We ran GGA-PBEsol on CsNa2LaI6 in No. 146 (remark: doubtful) and found that its directionally averaged hole effective mass (harmonic mean) is 1.563 m₀.

When InAl4As4Sb in R3m is calculated with LDA, the directionally averaged hole effective mass (harmonic mean) is 0.218 m₀, the shear modulus (VRH average) is 36.52 GPa, the polycrystalline Young's modulus (Hill) is 92.61 GPa, the C11 is 121.5 GPa and the C12 is 41.50 GPa.

When BaMgBiF in No. 129 is calculated with GGA-PBEsol (remark: doubtful), the directionally averaged hole effective mass (harmonic mean) is 0.325 m₀.

We ran GGA-PBEsol on Mg4S2SeTe in No. 160 and found that its directionally averaged hole effective mass (harmonic mean) is 0.455 m₀, its shear modulus (VRH average) is 14.89 GPa, its polycrystalline Young's modulus (Hill) is 40.47 GPa, its C11 is 73.42 GPa and its C12 is 36.81 GPa.

We ran r²SCAN+rVV10 on ordered Sn0.25Ge0.375Si0.375 in No. 8 and found that its directionally averaged hole effective mass (harmonic mean) is 0.108 m₀ and its excess enthalpy over a mechanical mixture of Cm Ge5Si3 and Cm Sn5Si3 is 15.32 meV per atom.

We ran r²SCAN+D3(BJ) on Ga2TeS in P63mc and found that its directionally averaged hole effective mass (harmonic mean) is 0.309 m₀.

When Mg6NPSb2 in No. 225 is calculated with WC, the directionally averaged hole effective mass (harmonic mean) is 0.164 m₀.

When Mg2Zn5S7 in No. 160 is calculated with SOGGA, the directionally averaged hole effective mass (harmonic mean) is 0.537 m₀.